First-principles data

With LDA, we obtain for cubic Pt-Ag compound PtAg3 (Pm-3m, cubic) an electronic density of states near the Fermi level (within about 0.4 eV) of 0.330 states/eV per atom.

With r²SCAN, we obtain for PtAlIn (P4/mmm) (2 + 2 superlattice) an electronic density of states near the Fermi level (within about 0.4 eV) of 0.363 states/eV per atom.

With GGA-PBEsol, we obtain for cubic U-Co-Sn compound UCo4Sn (F-43m, cubic) an electronic density of states near the Fermi level (within about 0.4 eV) of 1.380 states/eV per atom.

With LDA, we obtain for tetragonal AsLaPdRhSb (P4/nmm, tetragonal) an electronic density of states near the Fermi level (within about 0.4 eV) of 0.467 states/eV per atom.

Calculations on tetragonal Sc-Hf-In compound Sc2HfIn (P4/mmm, tetragonal) with TPSS yield an electronic density of states near the Fermi level (within about 0.4 eV) of 0.982 states/eV per atom.

Calculations on orthorhombic indium sulfide In2S (Cmcm, orthorhombic) with HSE yield an electronic density of states near the Fermi level (within about 0.4 eV) of 0.182 states/eV per atom.

With rSCAN, we obtain for Mo4Rh2CoNi (Pmm2) (1 + 1 superlattice) (remark: doubtful: the average over energy may be far from the value at the Fermi level itself, and can even change the other way) an electronic density of states near the Fermi level (within about 0.4 eV) of 0.766 states/eV per atom.

With MS2, we obtain for 1T-PtSe2 (P-3m1, trigonal) an electronic density of states near the Fermi level (within about 0.4 eV) of 0.214 states/eV per atom.